DFT results

orthorhombic lanthanum silver indium sulfide (La₂AgInS₅) (space group Cmc2₁)
functional: r2SCAN
remark: signs depend on the cell's orientation
piezoelectric strain coefficient (d15): 7.4 pC/N
piezoelectric strain coefficient (d24): -18.4 pC/N
piezoelectric strain coefficient (d31): 4.0 pC/N
piezoelectric strain coefficient (d32): 5.7 pC/N
piezoelectric strain coefficient (d33): -11.7 pC/N

monoclinic MgNa₄Ge₂Se₆ (space group C2)
functional: r2SCAN
remark: signs depend on the cell's orientation
piezoelectric strain coefficient (d34): -2.1 pC/N
piezoelectric strain coefficient (d36): 1.3 pC/N

melilite-type Be₂Gd₂GeO₇
functional: r²SCAN and HSE06
remark: signs depend on the cell's orientation
piezoelectric strain coefficient (d14): 3.0 pC/N
piezoelectric strain coefficient (d36): 2.0 pC/N

orthorhombic CdSiN₂ (space group Pna2₁)
functional: r2SCAN
remark: signs depend on the cell's orientation
piezoelectric strain coefficient (d15): -5.5 pC/N
piezoelectric strain coefficient (d24): -3.9 pC/N
piezoelectric strain coefficient (d31): -1.3 pC/N
piezoelectric strain coefficient (d32): -2.6 pC/N
piezoelectric strain coefficient (d33): 3.6 pC/N

Al2Se3 (space group Cc)
functional: r2SCAN
remark: signs depend on the cell's orientation
piezoelectric strain coefficient (d11): 2.7 pC/N
piezoelectric strain coefficient (d12): 0.5 pC/N
piezoelectric strain coefficient (d13): -0.4 pC/N
piezoelectric strain coefficient (d15): 3.6 pC/N
piezoelectric strain coefficient (d24): 4.3 pC/N
piezoelectric strain coefficient (d26): 1.3 pC/N

triclinic magnesium vanadium oxide (MgV₅O₁₀) (space group P1)
functional: r²SCAN+U and HSE06
remark: signs depend on the cell's orientation
piezoelectric strain coefficient (d31): -0.3 pC/N
piezoelectric strain coefficient (d32): -0.4 pC/N
piezoelectric strain coefficient (d33): -1.5 pC/N
piezoelectric strain coefficient (d34): -0.2 pC/N
piezoelectric strain coefficient (d35): 2.6 pC/N
piezoelectric strain coefficient (d36): 3.0 pC/N

monoclinic AlPO₄ (space group P2₁)
functional: r2SCAN
remark: signs depend on the cell's orientation
piezoelectric strain coefficient (d34): -5.9 pC/N
piezoelectric strain coefficient (d36): 0.2 pC/N

BaCaGa4O8 (space group Imm2)
functional: r2SCAN
remark: signs depend on the cell's orientation
piezoelectric strain coefficient (d15): 6.7 pC/N
piezoelectric strain coefficient (d24): -0.6 pC/N
piezoelectric strain coefficient (d31): 3.4 pC/N
piezoelectric strain coefficient (d32): 3.9 pC/N
piezoelectric strain coefficient (d33): -10.6 pC/N

ZnIn2TeSe3 (space group P1)
functional: r²SCAN+rVV10 and r²SCAN
remark: signs depend on the cell's orientation
piezoelectric strain coefficient (d31): 2.4 pC/N
piezoelectric strain coefficient (d32): -1.4 pC/N
piezoelectric strain coefficient (d33): -0.4 pC/N
piezoelectric strain coefficient (d34): 1.0 pC/N
piezoelectric strain coefficient (d35): 1.5 pC/N
piezoelectric strain coefficient (d36): -7.2 pC/N

tetragonal magnesium titanium nickel antimonide (MgTiNi₂Sb₂) (space group I-42d)
functional: r2SCAN
remark: signs depend on the cell's orientation
piezoelectric strain coefficient (d14): -2.2 pC/N
piezoelectric strain coefficient (d36): -2.0 pC/N

hexagonal gallium aluminum selenide (Ga₃AlSe₄) (space group P6₃mc)
functional: r²SCAN+rVV10 and r²SCAN
remark: signs depend on the cell's orientation
piezoelectric strain coefficient (d15): -0.1 pC/N
piezoelectric strain coefficient (d31): 0.4 pC/N
piezoelectric strain coefficient (d33): -2.2 pC/N

Er3CuGeS7 (space group P63)
functional: r2SCAN
remark: signs depend on the cell's orientation
piezoelectric strain coefficient (d14): 2.1 pC/N
piezoelectric strain coefficient (d15): 7.1 pC/N
piezoelectric strain coefficient (d31): 17.7 pC/N
piezoelectric strain coefficient (d33): -52.4 pC/N

cubic ytterbium magnesium nickel hydride (YbMgNiH₄) (space group P2₁3)
functional: r2SCAN
remark: signs depend on the cell's orientation
piezoelectric strain coefficient (d14): 2.7 pC/N

triclinic AlInZnTe₂Se₂ (space group P1)
functional: r²SCAN+rVV10 and r²SCAN
remark: signs depend on the cell's orientation
piezoelectric strain coefficient (d31): -0.2 pC/N
piezoelectric strain coefficient (d32): 0.1 pC/N
piezoelectric strain coefficient (d33): 0.1 pC/N
piezoelectric strain coefficient (d34): 0.6 pC/N
piezoelectric strain coefficient (d35): 0.6 pC/N
piezoelectric strain coefficient (d36): -3.9 pC/N

SrCaZnSbAs (space group Cmc21)
functional: r²SCAN+rVV10 and r²SCAN
remark: signs depend on the cell's orientation
piezoelectric strain coefficient (d15): 4.7 pC/N
piezoelectric strain coefficient (d24): 11.4 pC/N
piezoelectric strain coefficient (d31): 0.6 pC/N
piezoelectric strain coefficient (d32): 6.3 pC/N
piezoelectric strain coefficient (d33): -7.6 pC/N

tetragonal barium indium telluride (BaIn₂Te₄) (space group I422)
functional: r²SCAN+rVV10 and r²SCAN
remark: signs depend on the cell's orientation
piezoelectric strain coefficient (d14): 7.2 pC/N